Calculated properties

At the r2SCAN molecular dynamics level, the recoil ejection of Cu from the surface of pristine Cu(111) after an uptake of 1.5 F atoms nm⁻² (kick along the outward normal to the Cu atom, which has 9 Cu-Cu and 1 Cu-F bonds to the surface and lies 1.40 Å below the highest atom, 0.66 nm² cell at 0 K, one trajectory after a recoil of 5.706 eV) (remark: may be off, as the trajectory didn't conserve energy well) shows an atomic-sphere magnetic moment of the Cu at t = 13.99 fs of 0.00 Bohr magnetons, an atomic-sphere magnetic moment of the Cu at t = 25.69 fs of 0.00 Bohr magnetons, an atomic-sphere magnetic moment of the Cu at t = 40.74 fs of 0.00 Bohr magnetons, an atomic-sphere magnetic moment of the Cu at t = 57.29 fs of 0.00 Bohr magnetons, an atomic-sphere magnetic moment of the Cu at t = 76.2 fs of 0.00 Bohr magnetons and an atomic-sphere magnetic moment of the Cu at t = 95.81 fs of 0.00 Bohr magnetons.